{"formula": "HfSe", "sg": "#187", "xc": "DFT (r2SCAN)", "formation energy per atom [eV/atom]": -1.33}